First-principles data

Task: estimate the rVV10 result for In at the Ge position (In_Ge) (site 2 of 2) in rhombohedral Sn2Ge4Te7 [R-3m, #166] (site fraction 1/16).
Answer: N(E) within ~0.4 eV of EF 0.471 states/eV per atom

Q: What does HSE06 hybrid DFT give for Pb at the Sn position (Pb_Sn) (8-fold site) in hexagonal Zr5Sn4 [P6_3/mcm, #193] (doped with 12.5% lead)?
A: The N(E) within ~0.4 eV of EF is 0.446 states/eV per atom.

Q: What does HSE06 hybrid DFT give for neutral interstitial N (N_i) in hexagonal TaNi7 [P-6m2, #187] (supercell of 24 atoms)?
A: The N(E) within ~0.4 eV of EF is 0.536 states/eV per atom.

Q: What does PBEsol+D3 give for tetragonal BaSr2AlO [P4/mmm, #123]?
A: The N(E) within ~0.4 eV of EF is 0.667 states/eV per atom.

Q: What does r2SCAN meta-GGA give for Sc substituting for Ag in PtAg3 [Pm-3m] (1 in 24)?
A: The N(E) within ~0.4 eV of EF is 0.260 states/eV per atom.

Task: estimate the HSEsol result for Zn at the Ge position (Zn_Ge) in hexagonal Mo4GaGeC2 [P-6m2, #187] (site fraction 1/4).
Answer: N(E) within ~0.4 eV of EF 0.413 states/eV per atom

Q: What does HISS give for a neutral N interstitial in YNi4In [F-43m] (24-atom cell)?
A: The N(E) within ~0.4 eV of EF is 0.425 states/eV per atom.

Q: What does r2SCAN meta-GGA give for a neutral N vacancy (Vac_N) (site 3 of 3) in orthorhombic Nb4VC2N3 [Amm2, #38] (supercell of 50 atoms)?
A: The N(E) within ~0.4 eV of EF is 0.475 states/eV per atom.

Task: estimate the r2SCAN meta-GGA result for Zn substituting for Pt in Mg4PtSi2 [R-3m] (1 in 4).
Answer: N(E) within ~0.4 eV of EF 0.294 states/eV per atom

Q: What does DFT-LDA give for a neutral C vacancy (V_C) (site 2 of 2) in trigonal Ta5Nb3C2N2 [P3m1, #156] (supercell of 48 atoms)?
A: The N(E) within ~0.4 eV of EF is 0.442 states/eV per atom.

Q: What does r2SCAN meta-GGA give for tetragonal Ti4MnSe8 [I-4m2, #119]?
A: The N(E) within ~0.4 eV of EF is 0.501 states/eV per atom, the near-EF spin polarization is 76.41 % and the largest local magnetic moment (spin contribution) is 4.299 μB.

Task: estimate the HSE06 hybrid DFT result for a neutral W vacancy (V_W) (site 2 of 3) in orthorhombic W3Rh5 [Amm2, #38] (supercell of 32 atoms).
Answer: N(E) within ~0.4 eV of EF 0.519 states/eV per atom